DFT results

When the reaction O-H* + Hf(MeCp)2Me(OMe) → O-Hf(MeCp)2(OMe)* + CH4 (Hf(MeCp)2Me(OMe) = methoxo(methyl)bis(methylcyclopentadienyl)hafnium) on amorphous Al2O3 with 7.2 OH per nm² (2.22 nm² cell) is calculated with r²SCAN+rVV10 (remark: one patch of a glass that a learned potential made; the slab has a lower form), the H-C distance at the transition state (a bond that the reaction forms) is 1.44 Å, the Hf-O distance at the transition state (a bond that the reaction forms) is 2.06 Å, the O-H distance at the transition state (a bond that the reaction breaks) is 1.16 Å, the Hf-C distance at the transition state (a bond that the reaction breaks) is 2.57 Å, the lower bound on the transition state's imaginary frequency is 1132 cm-1 and the zero-point correction to the transition-state energy (relative to the separated reactants) is 0.02 eV. We ran rev-vdW-DF2 on r²SCAN+rVV10 geometries on one H2 molecule in porous organosilicate glass (SiCOH) with a CH3:Si ratio of 2:3 (Si₂₇C₁₈O₄₅H₅₄ model) (at the bottleneck of one simulation cell, centered 2.77 Å from the nearest atom of the unperturbed glass, shortest guest–host contact H···H 2.72 Å) (remark: not checked against measurements; the glass is a bond-switching model; the top is approximate, as no saddle converged) and found that its barrier to permeation (highest point of the easiest path through the glass, relative to the free gas) is -0.06 eV and its barrier to diffusion (highest point of the easiest path through the glass, relative to the lowest site) is 0.04 eV. When interstitial Si in cassiterite (SnO₂) is calculated with DD-RSH-CAM (remark: this charge state isn't settled), the distance from the Si atom to its nearest neighbour, O (charge +4) is 1.70 Å, the distance from the Si atom to its nearest neighbour, O (charge +3) is 1.70 Å and the distance from the Si atom to its nearest neighbour, O (charge +2) is 1.71 Å. We ran r²SCAN+rVV10 on P42/nmc tetragonal ZrO₂ containing 12.5% cerium on the metal sites (in-plane lattice fixed to the polar phase's (001) plane at 0% biaxial strain, most stable orientation of this phase, one Zr₂₈Ce₄O₆₄ special quasirandom structure) and found that its density is 6.185 g/cm³ and its effective polar phonon frequency is 202 cm-1. When a surface Ni atom (bonded to 5 Si, and to Al of the adsorbate; 0.1 Å below the adsorbate-free surface's top heavy atom) beside intact adsorbed AlMe2Cl on clean NiSi(010) slab (Miller indices referred to the Pnma cell with b shortest) (adsorbate coverage of 0.89 per nm²) is calculated with RPBE ΔSCF on r²SCAN+rVV10 geometries (remark: its lab check passed, but had no case like this; the thin slab distorts; the surface is metastable, as it has a lower form; at best metastable, as a reacted form is lower), the core-level Ni 2p3/2 binding-energy shift (relative to the substrate's own line) is -0.35 eV. When the dissociation of PtOBr₂ into PtBr₂ and O in the gas phase is calculated with ωB97M-V//ωB97X-D3(BJ) (remark: not checked against measurements; a ground state's spin is unsure), the bond dissociation energy at 0 K is 2.39 eV. We ran r²SCAN on an O atom (neighbours Ga at 1.87 Å (which has 3 O), Ga at 1.89 Å (5 O), Ga at 1.89 Å (5 O); 2.86 Å from the defect) at an O vacancy holding one H (charge 0; as H on metal; the missing O was bonded to 2 Ga and 1 Zn; nearest metals Ga at 1.6 Å, Ga at 1.8 Å, Zn at 2.2 Å, Ga at 2.9 Å and Ga at 3.1 Å) in amorphous Ga-Zn oxide (Ga:Zn = 5:1) (remark: not checked against measurements; a learned potential made the glass; it may ionize in a larger cell; this form is never the stable one in HSE06) and found that its isotropic ¹⁷O hyperfine coupling is -61.2 MHz, its principal ¹⁷O hyperfine value (smallest in size) is -48.0 MHz, its principal ¹⁷O hyperfine value (middle in size) is -48.4 MHz and its principal ¹⁷O hyperfine value (largest in size) is -87.2 MHz. When the band of the bend of OH bonded to two Hf (the highest in wavenumber of 3 such; one mode per cell) at the reacting site before the step O-HfCl3* + H2O → O-HfCl2(OH)* + HCl (earlier: HfCl4 binds at O-H and loses Cl as HCl) on hydroxylated m-HfO₂(1̄11) (2.3 terminal OH and 2.3 μ-OH per nm²) (cell area 1.3 nm²) is calculated with rev-vdW-DF2 (remark: such values missed their lab check in r2SCAN+rVV10), the harmonic wavenumber is 763 cm-1. When a freestanding [110]-oriented nanowire, 1.04 nm in diameter, of W [Im3̄m] (24 atoms per unit cell, T = 300 K, transport along the wire axis) is calculated with RPBE on rescaled r²SCAN geometries (remark: not checked against measurements), the ballistic conductance is 7.87 G₀, the ballistic conductance per cross-sectional area is 0.702 ×10¹⁵ S/m², the ratio to the bulk's ballistic conductance per area is 0.857, the ratio to the bulk's conductivity (at the same constant relaxation time) is 0.313 and the share of the ballistic conductance in the majority spin channel is 46 %. When the gas-phase dissociative electron attachment e⁻ + Se(OH) → Se + OH⁻ is calculated with B2GP-PLYP-D3(BJ)//ωB97X-D3(BJ) (remark: not checked against measurements), the thermochemical threshold energy at 0 K is 1.02 eV. We ran r²SCAN+rVV10 on a C atom (bonded to 2 H and C, and to Al of the surface) of intact adsorbed C2H4 on AlN(101̄0) (clean surface) (adsorbate coverage of 1.08 per nm²) and found that its bond length C-H is 1.09 Å, its bond length C-C is 1.55 Å, its bond length C-Al (to the surface) is 1.97 Å and its height above the adsorbate-free surface's top heavy atom is 2.0 Å. We ran GGA-PBEsol on C40 NbSi2 [P6222] (remark: not checked against measurements) and found that its electron-phonon coupling constant λ is 0.355, its transport electron-phonon coupling constant λ_tr (along a) is 0.352, its transport electron-phonon coupling constant λ_tr (along c) is 0.322 and its logarithmic average phonon energy ω_log is 28.4 meV. When an isolated neutral In–Sn atom pair (energies in the center-of-mass system, collision at zero impact parameter, lowest state found) is calculated with scalar-relativistic MP2 (remark: not checked against measurements; less sure, as one determinant describes the pair poorly), the distance of closest approach (at 300 eV) is 0.988 Å. When an O vacancy near the interface of amorphous Al2O3 on amorphous In3GaZn2O8 (0.4 Å into the amorphous In3GaZn2O8 from interface 1, total charge 0, reaction: the O vacancy + H2 → 2 H on its cations) is calculated with HSE (remark: one path at one site in one model; not checked against measurements), the forward barrier is 0.83 eV, the reverse barrier is 1.39 eV and the reaction energy (final less initial state) is -0.55 eV. We ran HSE on Zn-W co-doped wurtzite GaN with 12.5% Zn and 4.17% W on the cation sites (cell and ions relaxed to zero stress, one Ga₄₀Zn₆W₂N₄₈ SQS cell, single ferroelectric domain) (remark: the same calculation in r2SCAN+rVV10 missed its lab check) and found that its piezoelectric constant d33 is 2.8 pm/V, its piezoelectric constant d31 is -1.4 pm/V, its piezoelectric constant d15 is -2.6 pm/V and its piezoelectric constant d33,f of a clamped film (along c) is 2.05 pm/V. We ran r²SCAN-D4/SMD//B3LYP-D4 on Si–N bond cleavage in Si(OH)₃-NHBH₂ (a cluster model of SiBN) by OH⁻ in aqueous solution (plus 3 explicit H2O, etchant conc. 1 M, proceeding associatively) (remark: this method missed its lab check; ωB97M-V's Si-N barriers are far below those from measured etch rates) and found that its Gibbs energy barrier at 25 °C (largest rise from the reactants or any minimum reached first) is 73.3 kJ/mol and its log10 of the Eyring rate per bond in s⁻¹ (25 °C, 1 mol/L of etchant) is -0.1.